Calculated properties

- silicon diselenide (space group I4/mcm): LDA (remark: doubtful: it includes the strain energy of another functional's geometry) ΔE relative to I$\bar{4}$2d 30.70 meV atom⁻¹
- BeZnS2 (space group P-4m2): r²SCAN ΔE relative to I$\bar{4}$2d 19.38 meV atom⁻¹